crystal & case & theory & remark & result \\
\hline
H-terminated Si(001)-(2×1) except at the reaction site & reaction B2H6(g) → BH3* + BH3(g) (dissociative adsorption) at the two atoms of one dimer (bare Ge and bare Ge), 2.36 nm² simulation cell & rev-vdW-DF2//r²SCAN+rVV10 & r2SCAN+rVV10 missed its lab check on barriers; the products lie above the transition state; the saddle covers only part of the step & activation barrier relative to the adsorbed state 0.53 eV; E$_{TS}$ − E(separated reactants) 0.19 eV; overall energy barrier including desorption (largest rise from any state to a later one) 1.01 eV \\
hydroxylated monoclinic ZrO$_{2}$($\bar{1}$11) with 4.5 bridging OH nm⁻² & tetrakis(dimethylamido)hafnium adsorbed on a full inhibitor layer of bis(dimethylamino)dimethylsilane (bound by SiMe2(NMe2)2 + H* → SiC4H12N* + C2H7N; 2.3 per nm²), 10 Pa gas pressure, 1.33 nm² cell & transition-state theory on rev-vdW-DF2//r²SCAN+rVV10 & not checked against measurements; the reference layer relaxed to a lower form; with estimated vibrations & log10(equilibrium coverage) of the molecularly adsorbed species at 250 °C, as a fraction of sites and with reactions neglected -11.5 \\